PBEsol on HSE06 geometries run on HfO2 (Pca21), Si on Hf's site next to interstitial O, charge -1, spin 1/2, about C1 symmetry, nucleus: O with 1 Si at 1.76 Å, 1 O at 1.98 Å and 2 Hf at 2.13 to 2.26 Å, part of the defect and with the most spin (remark: this charge is never the stable one; the electron may be partly the host's own) finished: isotropic ¹⁷O hyperfine coupling a = -45.9 MHz, axial ¹⁷O hyperfine coupling b (A∥ = a + 2b) = -73.1 MHz, net spin on the atom (in its Voronoi cell) = 0.441 electrons
DD-PBE0 on HSE06 geometries run on monoclinic ZrO2 (P21/c), Mn on Zr's site, charge +2, spin 1/2, about C1 symmetry, nucleus: O with 3 Zr at 2.16 to 2.23 Å, 2.96 Å from the atom with the most spin (remark: the ground state is unsure; may be spin-contaminated) finished: isotropic ¹⁷O hyperfine coupling a = 44.4 MHz, axial ¹⁷O hyperfine coupling b (A∥ = a + 2b) = 117 MHz, quadrupole coupling eQVzz/h of ¹⁷O = -12.6 MHz, net spin on the atom (in its Voronoi cell) = -0.766 electrons
PBEsol on HSE06 geometries run on θ-alumina (C2/m), defect pair of Mg incorporated on the Al sublattice and a H interstitial (Mg_Al–Hᵢ), charge -1, spin 1/2, on the Al site with 6 O at a mean 1.93 Å, about C1 symmetry, nucleus: O with 3 Al at 1.78 to 1.87 Å, 2.25 Å from the atom with the most spin (remark: this charge is never the stable one) finished: isotropic ¹⁷O hyperfine coupling a = -41.4 MHz, axial ¹⁷O hyperfine coupling b (A∥ = a + 2b) = -6.82 MHz, quadrupole coupling eQVzz/h of ¹⁷O = 2.76 MHz, net spin on the atom (in its Voronoi cell) = 0.042 electrons